DFT results

Calculations on a Zn atom (bonded to 3 O and 1 H; to 4 O without the defect; 1.81 Å from the defect) at an O vacancy holding two H (charge +2; as one H on metal and a hydroxyl; the missing O was bonded to 1 In, 1 Ga and 1 Zn; nearest metals Ga at 1.6 Å, Zn at 2.0 Å, Zn at 3.0 Å, In at 3.0 Å and In at 3.6 Å) in underdense amorphous InGaZnO4 of density 5.24 g/cm³ with r2SCAN (remark: such values missed their lab check; a learned potential made the glass) yield a nuclear quadrupole coupling constant C_Q of ⁶⁷Zn of 28.6 MHz and an asymmetry parameter of the nuclear quadrupole interaction of 0.52.
With PBEsol + non-self-consistent spin-orbit coupling on rescaled r2SCAN geometries, we obtain for a suspended 1.25 nm diameter [100]-oriented nanowire of niobium arsenide [I41md, #109] (24 atoms per repeat, as Nb12As12) (remark: partly reconstructed from the ideal cut; functionals differ widely on its moments; its moments gain little, and may vanish with more k-points) a Fermi-level DOS per atom of 0.732 states/(eV atom).
With transition-state theory on rev-vdW-DF2//r2SCAN+rVV10, we obtain for the reaction NH2* + BuSH → SBu* + NH3 (BuSH = butanethiol) on α-cristobalite SiO2(101) slab terminated with NH2 at 4.9 groups/nm² (1.63 nm² cell, gas at 10 Pa) (remark: this method missed its lab check on sticking probabilities; a higher saddle may lie on the way; the slab has a lower form; the surface is metastable, as it has a lower form) a base-10 logarithm of the per-site net rate in s⁻¹ at 150 °C, assuming no competing reactions of -8.0, a base-10 logarithm of the per-site net rate in s⁻¹ at 250 °C, assuming no competing reactions of -6.9, a base-10 logarithm of the per-site net rate in s⁻¹ at 350 °C, assuming no competing reactions of -6.1 and a base-10 logarithm of the per-site net rate in s⁻¹ at 450 °C, assuming no competing reactions of -5.6.
With r2SCAN-D4//PBE0-D3(BJ), we obtain for the gas-phase reaction [In(CF3)3]2 → 2 In(CF3)3 (remark: the dimer is a loose pair) a ΔH_diss at 298 K of 82.3 kJ/mol.
Calculations on an O vacancy in amorphous Ga-Zn oxide (Ga:Zn = 5:1) (174-atom sample no. 5) with HSE06 (remark: a learned potential made the glass; not checked against measurements; the RPA puts such levels lower in energy) yield a thermodynamic (+2/0) level measured downwards from the conduction band minimum, with the site optimized separately for each charge state of 0.43 eV.
Calculations on the loss of one Cl atom from adsorbed Ti(NH3)Cl4 to the N/Ti-terminated TiN(100) surface, leaving Ti(NH3)Cl3* and Cl* with harmonic transition-state theory on rev-vdW-DF2 (remark: this method missed its lab check on barriers; a lower minimum than the products' lies just after the saddle) yield a log10(k_rev/s⁻¹) at 300 °C, per site at unit coverages of 10.3.
With scalar-relativistic Hartree-Fock, we obtain for an isolated neutral Nb–Ru atom pair (lowest electronic state found, relative to the separate atoms) (remark: not checked against measurements) an energy relative to the separated atoms at R = 0.7 Å of 883.7 eV, an energy relative to the separated atoms at R = 0.8 Å of 525.9 eV, an energy relative to the separated atoms at R = 0.9 Å of 308.4 eV, an energy relative to the separated atoms at R = 1 Å of 182.3 eV, an energy relative to the separated atoms at R = 1.1 Å of 109.0 eV and an energy relative to the separated atoms at R = 1.2 Å of 65.19 eV.
Calculations on wurtzite AlN with Mg on 12.5% of the cation sites and Hf on 12.5% of the cation sites, with the dopants filling whole columns along c (stress-free, Al36Mg6Hf6N48 cell) with PBEsol yield a static k value perpendicular to the c-axis at fixed strain of 9.00 and an ε33^S (static) of 12.65.
Calculations on an interstitial F atom in baddeleyite-type hafnium oxide (net spin 2 μB at charge +1 and 1 μB at charge 0, in a metastable form at charge +1) with HISS (remark: the same atoms are lower as another defect; such values missed their lab check) yield a 1D effective phonon energy ħΩ, charge +1, +1/0 CCD of 26 meV, a Franck–Condon energy EFC in final charge state 0, from the ground-state geometry of initial charge state +1 of 1.43 eV, a Huang–Rhys factor in charge state 0, starting from the geometry of charge state +1 of 45, a 1D effective phonon energy ħΩ, charge 0, +1/0 CCD of 28 meV and a full width at half maximum of the emission band at 0 K for electron capture at charge +1 of 0.54 eV.
With r2SCAN, we obtain for interstitial O2 in a-InGaZnO with In:Ga:Zn = 2:1:3 (at a site beside a void where it rests at charge 0 as a triplet O2 molecule, with O bonded to no metal, and O bonded to no metal) (remark: a learned potential made the glass; not checked against measurements, and a related check on crystals missed; one site in one model) a (0/2-) defect level below the bottom of the conduction band of 0.18 eV.
Calculations on SiGe:In (F-43m, N_In = 8.7×10²⁰ cm⁻³, 3.7% of Si sites) (ordered alloy, periodic array of neutral dopants, at the undoped r2SCAN lattice, no spin-orbit coupling) with LAK on r2SCAN geometries (remark: the same calculation in HSE06 missed its lab check; the mass is rough, as the band is strongly mixed) yield a free-hole optical mass m_opt of 0.355 m_e and a bare plasma frequency ωp of 1.84 eV.
Calculations on O vacancy with added F near the amorphous SiO2/amorphous InGaZnO4 interface (model 2) (6.6 Å into the amorphous InGaZnO4 from interface 1) with HISS (remark: one site in one model; a nearby site is lower; a lower state of another sort isn't counted; a lower structure may be missing; not checked against measurements) yield a passivation reaction energy at the midgap Fermi level of amorphous InGaZnO4, chemical potential set by F2 molecules (negative if exothermic) of -4.21 eV and a reaction energy of passivation by HF with release of 1/2 H2, Fermi level at midgap of amorphous InGaZnO4 (negative = exothermic) of -1.17 eV.
With r2SCAN on r2SCAN+rVV10 geometries, we obtain for a C atom (in C5H5; bonded to H and 2 C, and to Cu of the surface; one of 4 alike) of reacted MgCp2 (split into C5H5Mg (on Cu) and C5H5 (on Cu)) on bare Cu(111) slab (coverage 1.14 per nm²) (remark: other products may be lower) a net Bader charge of the carbon atom in the ground state of -0.11 e, a final-state Bader charge of C, including the core-hole charge of -1.27 e, an adsorbate Bader electron gain in the core-hole state (overstates charge transfer) of 0.68 and a max–min spread in initial-state C 1s chemical shifts among like atoms of 0.17 eV.
Calculations on the reaction NbHCp2* → NbH(Cp)* + (Cp)* on Si-terminated NbSi2(10-12) with optB88-vdW//rev-vdW-DF2 (remark: the same calculation in rev-vdW-DF2 missed its lab check; the barrier may be far too high, as the path may not begin at the reactant's lowest pose; the saddle is mainly another motion than the bond's breaking) yield a reaction barrier measured from the adsorbed reactant of 1.30 eV.
Calculations on a C atom (bonded to 3 H and Al; one of 2 alike) of intact adsorbed AlMe2Cl on β-Si3N4(0001) slab terminated by 6.0 NH2 and 6.0 NH per square nanometer of surface (coverage 0.67 per nm²) with HSE06 ΔSCF on r2SCAN+rVV10 geometries (remark: not checked against measurements) yield a C 1s XPS chemical shift vs. gas-phase Al(CH3)2Cl (its C bonded to 3 H and Al) of -2.73 eV.
With PBEsol + defect scattering theory, we obtain for Si vacancy in TiSi2 [Cmcm] (the 4c Si site whose nearest neighbor is Si at 2.38 Å) (remark: not checked against measurements) an average residual resistivity per at.% over crystal directions, dilute limit of 38.7 μΩ cm per at.%.
Calculations on SiH3 on Ru(0001)-(1×1)-H with H in fcc hollow sites (coverage 0.99 per nm², intact) with rev-vdW-DF2 (remark: a bond of the surface opens) yield a shortest Si_ads–Ru_surf bond distance of 2.45 Å.
Calculations on the reaction MoO(OH)* → MoO* + OH* on Si-terminated hexagonal MoSi2(10-11) with harmonic transition-state theory on optB88-vdW//rev-vdW-DF2 (remark: the same calculation in rev-vdW-DF2 missed its lab check on barriers; the barrier may be far too high, as the path may not begin at the reactant's lowest pose) yield a log10 of the forward rate constant in s⁻¹ at 200 °C of 1.8, a log10 of the forward rate constant in s⁻¹ at 300 °C of 3.8, a log10 of the forward rate constant in s⁻¹ at 400 °C of 5.2 and a log10(k_rev/s⁻¹) at 300 °C, per site at unit coverages of 5.7.
With HISS, we obtain for oxygen vacancy near the a-Al2O3/a-In3GaZn2O8 interface (4.2 Å into the amorphous Al2O3 from interface 1, at a site bonded to 3 Al, Fermi level at the VBM of amorphous In3GaZn2O8, against O2 molecules) (remark: one site in one model; not converged with the cell's size; a lower structure may be missing; not checked against measurements) a defect formation energy in charge state +2 of -1.79 eV.
With ωB97M-V/SMD//B3LYP-D4, we obtain for the rupture of the Si–N linkage of SiF3–NHSiH3 (a molecular model of silicon nitride) on reaction with the F⁻ ion in water (no further explicit waters, etchant at 1 mol/L, associative path) (remark: this method missed its lab check; with so few waters the separated reactants lie too high, so the etchant seems too reactive) an electronic energy of the reactant complex relative to the isolated reactants of -40.8 kJ/mol, an electronic energy of transition state 1 (silicon–fluorine bond formation) referenced to the infinitely separated reactants of -35.2 kJ/mol, an electronic energy of INT (adduct) relative to infinitely separated reactants of -148.4 kJ/mol and a product complex (PC) electronic energy relative to infinitely separated reactants of 87.1 kJ/mol.
With LAK on r2SCAN geometries, we obtain for an O atom (bonded to 4 In at 2.18 to 2.33 Å) in non-crystalline In–Ga–Zn oxide with [In]:[Ga]:[Zn] = 5:1:3 (defect-free, quenched sample 4) (remark: such values missed their lab check; a learned potential made the glass) an oxygen-17 quadrupolar coupling C_Q of 1.98 MHz.
With r2SCAN, we obtain for an O atom (bonded to 2 In, 1 Ga and 1 Zn; 2.90 Å from the defect) at an O vacancy holding one H (charge +1; as H on metal; the missing O was bonded to 2 In, 1 Ga and 1 Zn; nearest metals Zn at 1.9 Å, In at 2.2 Å, Ga at 2.4 Å, In at 2.6 Å and Zn at 3.1 Å) in non-crystalline In–Ga–Zn oxide with [In]:[Ga]:[Zn] = 2:1:2 (remark: such values missed their lab check; a learned potential made the glass) an oxygen-17 quadrupolar coupling C_Q of -1.96 MHz and an asymmetry parameter of the nuclear quadrupole interaction of 0.39.
Calculations on HCOOH/Mo(110) with 1.7 preadsorbed C6H5C2H5 per nm² (1.75 nm² cell, PhEt: ethylbenzene) with RPBE//rev-vdW-DF2 (remark: the same calculation in rev-vdW-DF2 missed its lab check on clean surfaces; the search may have missed a lower arrangement of the layer) yield a surface binding energy of the adsorbate, Eb (negative if bound) of -0.43 eV.
Calculations on the gas-phase ion-pair formation e⁻ + Si(OtBu) → Si⁻ + OtBu⁺ (rearranged) + e⁻ with CCSD(T)//ωB97X-D3(BJ) (remark: not checked against measurements) yield a 0 K thermochemical threshold energy of 9.14 eV.